DFT results

CdSiF₆ in #225 by DFT-LDA => lowest optical phonon at the zone centre (negative if imaginary) -79.14 cm⁻¹
Ca₂ZnSi in #38 by DFT (PBEsol) => formation energy -0.39 eV/atom
FeC2N2S2 in C2/m, -0.75% uniaxial strain along [100] by DFT-LDA (remark: not the ground state) => magnetic moment 0.57 μB/atom
Ca2GeO4 in Fddd by DFT (PBEsol) => bulk modulus 98 GPa